Calculated properties

crystal	symmetry	system	theory	remark	result
Pt₃AuSb₈	R3̄	(0001) surface, thickness t = 7.5 Å	HSE06	-	density of states within about 0.2 eV of the Fermi level 0.565 states/eV per atom
Hf₂NbGa	P4/mmm	(110) surface, thickness t = 4.9 Å	BEEF-vdW	-	density of states within about 0.2 eV of the Fermi level 1.202 states/eV per atom
CoPt₃	P4/mmm	-	PBEsol	-	density of states within about 0.2 eV of the Fermi level 1.145 states/eV per atom; mean Fermi velocity 3.786 10⁵ m/s; spin polarisation near the Fermi level -16.96 %; shear modulus (Hill average) 102.6 GPa; Young's modulus (Hill average) 273.2 GPa; elastic constant C11 469.1 GPa
Hg2CuTi-type Mn₂CoGe	-	(110) surface, thickness t = 4.0 Å	vdW-DF-cx	-	density of states within about 0.2 eV of the Fermi level 0.771 states/eV per atom; largest spin moment on one atom 3.809 μB
Ti₂W₂C₃	C2/m	(010) surface, thickness t = 7.6 Å	SCAN+rVV10	-	density of states within about 0.2 eV of the Fermi level 0.567 states/eV per atom
Sc4PdGa3	P4/mmm	-	HSE12	-	density of states within about 0.2 eV of the Fermi level 0.279 states/eV per atom
Ni₂AuZn	I4̄m2	(100) surface, thickness t = 7.5 Å	PBEsol	-	density of states within about 0.2 eV of the Fermi level 1.254 states/eV per atom
ScZn₂	P6₃/mmc	(101̄0) surface, thickness t = 4.5 Å	r²SCAN	-	density of states within about 0.2 eV of the Fermi level 0.889 states/eV per atom
Zr5Ni2	C2/c	(100) surface, 7.6 Å film	PBEsol	-	density of states within about 0.2 eV of the Fermi level 1.077 states/eV per atom
rocksalt chromium nitride	Fm3̄m	(001) surface, thickness t = 6.1 Å	rMS-RPBEl	not the ground state	density of states within about 0.2 eV of the Fermi level 0.739 states/eV per atom; spin polarisation near the Fermi level 95.66 %; largest spin moment on one atom 3.039 μB
CsMoTeO₆	P312	(112̄0) surface, thickness t = 5.4 Å	PBEsol	doubtful	density of states within about 0.2 eV of the Fermi level 0.034 states/eV per atom
TaCuZn₂	P4mm	-	r²SCAN+D3(BJ)	-	density of states within about 0.2 eV of the Fermi level 0.375 states/eV per atom; mean Fermi velocity 6.876 10⁵ m/s
Mo₃Ag	Cmmm	(010) surface, thickness t = 4.3 Å	PBEsol	-	density of states within about 0.2 eV of the Fermi level 0.884 states/eV per atom
SrMgNiGa	R3m	-	PBEsol	-	density of states within about 0.2 eV of the Fermi level 0.583 states/eV per atom; mean Fermi velocity 4.960 10⁵ m/s; shear modulus (Hill average) 22.79 GPa; Young's modulus (Hill average) 58.10 GPa; elastic constant C11 105.7 GPa; elastic constant C12 38.55 GPa
NiAu2	C2/m	(001) surface, 13.4 Å film	r²SCAN	-	density of states within about 0.2 eV of the Fermi level 0.598 states/eV per atom; spin polarisation near the Fermi level -47.20 %; largest spin moment on one atom 0.662 μB
Ru2Si	C2/m	(001) surface, 5.4 Å film	r²SCAN	-	density of states within about 0.2 eV of the Fermi level 0.912 states/eV per atom